Calculations on Ag2 Cr3 S5 Se1 Te1 (P3) with DFT-PBEsol yield a net magnetization of 0.17 Bohr magnetons per atom.
With MACE-MPA-0 (machine-learned potential), we obtain for a neutral Cu-site vacancy in chalcopyrite CuGaS2 (vs. pure elements, 32 atoms/cell) a defect formation enthalpy ΔHf of 0.54 eV.
With DFT-PBEsol, we obtain for a (001)-oriented Cs3 F2 H1 surface (Immm) (12.8-Å-thick slab) an ionization potential (IP) of 3.16 eV.
With DFT-PBE, we obtain for Si on the Al site in ordered InGa0.5Al0.5O3 (R3) (substituted fraction x = 1/4) an a of 5.279 Å, a c lattice constant of 13.79 Å, a mean dopant-site bond length (CN = 6) of 1.852 Å and a change in average atomic volume of 0.474 %.